Calculated properties

gas-phase dissociative ionization e⁻ + ZrCl3(dmp) → ZrCl3⁺ + dmp + 2 e⁻, dmp: 3-dimethylaminopropyl by PBE0-D3(BJ)//ωB97X-D3(BJ) (remark: not checked against measurements) => thermodynamic energy threshold E_thr at 0 K 11.46 eV
gas-phase ion-pair formation e⁻ + ZnCl(OtBu) → ZnCl⁻ + OtBu⁺ (rearranged) + e⁻ by PBE0-D3(BJ)//ωB97X-D3(BJ) (remark: not checked against measurements) => thermodynamic energy threshold E_thr at 0 K 7.29 eV
electron-induced loss of a singly charged hydrogen cation from gas-phase PH2 leaving neutral PH and 2 free electrons by B2GP-PLYP-D3(BJ)//ωB97X-D3(BJ) (remark: not checked against measurements) => thermodynamic energy threshold E_thr at 0 K 16.77 eV
the gas-phase ion-pair formation e⁻ + C2H3F → C2H3⁺ + F⁻ + e⁻, parent molecule: fluoroethylene by CCSD(T)//ωB97X-D3(BJ) (remark: not checked against measurements) => thermodynamic energy threshold E_thr at 0 K 10.55 eV
Ru(CO)4⁺ + H + 2e⁻ channel in electron ionization of gaseous RuH(CO)4 by PBE0-D3(BJ)//ωB97X-D3(BJ) (remark: not checked against measurements) => thermodynamic energy threshold E_thr at 0 K 9.76 eV
the gas-phase dissociative electron attachment e⁻ + ZrF4(SMe2) → ZrF3(SMe2)⁻ + F by PBE0-D3(BJ)//ωB97X-D3(BJ) (remark: not checked against measurements; a ground state's spin is unsure) => thermodynamic energy threshold E_thr at 0 K 6.22 eV
reaction CH3OO(g) + e⁻ → O2(g) + CH3⁺(g) + 2e⁻, parent molecule: methylperoxyl radical by PBE0-D3(BJ)//ωB97X-D3(BJ) (remark: not checked against measurements) => thermodynamic energy threshold E_thr at 0 K 11.23 eV
RuCl + Cl⁻ channel of DEA to gaseous RuCl2 by ωB97M-V//ωB97X-D3(BJ) (remark: not checked against measurements) => thermodynamic energy threshold E_thr at 0 K 0.23 eV